Calculated properties

[LAK on r2SCAN geometries] glassy InGaZnO4, In atom (with a share of the trapped electrons; neighbours O at 2.11, 2.11, 2.13 and 2.28 Å; nearest metal In at 3.11 Å; 2.1 Å from the defect) at an O vacancy (charge 0; the missing O was bonded to 2 In, 1 Ga and 1 Zn; nearest metals In at 1.9 Å, Zn at 2.0 Å, Ga at 2.0 Å, In at 2.1 Å and Zn at 3.3 Å) (remark: such values missed their lab check, which had only other elements; a learned potential made the glass): quadrupole coupling C_Q of ¹¹⁵In = -204 MHz, field-gradient asymmetry η = 0.16